Calculated properties

According to PBE, ordered Hf₀.₂₅Ti₀.₇₅O₂ [Cmmm, orthorhombic] (+4.5% biaxial strain parallel to (010)) has a longest distance from Hf to its first shell of neighbours of 2.142 Å and a strain normal to the (010) plane of -1.381 %.

At the PBE level, the hafnium zirconium niobium oxide HfZr₂NbO₈ [Pmm2, orthorhombic] (+1.6% uniaxial strain parallel to [001]) shows a longest distance from Hf to its first shell of neighbours of 2.062 Å and a mean transverse strain of -0.156 %.

At the PBE+D3(BJ) level, ordered Hf₀.₅Zr₀.₅S₂ [P2/m, monoclinic] (-2% biaxial strain parallel to (100)) shows a longest distance from Hf to its first shell of neighbours of 2.527 Å and a strain normal to the (100) plane of 0.701 %.

At the PBE level, the hafnium titanium iron hydride HfTiFe₂H₂ [Amm2, orthorhombic] (-0.8% biaxial strain parallel to (001)) shows a longest distance from Hf to its first shell of neighbours of 2.365 Å and a strain normal to the (001) plane of 0.788 %.